{"compound": "Fe2S3N", "space_group": "Pm", "method": "LDA", "remark": "doubtful: it includes the strain energy of another functional's geometry", "ΔE_mix vs. Pnnm FeN₂ and Pnnm FeS₂ [meV/atom]": 227.8}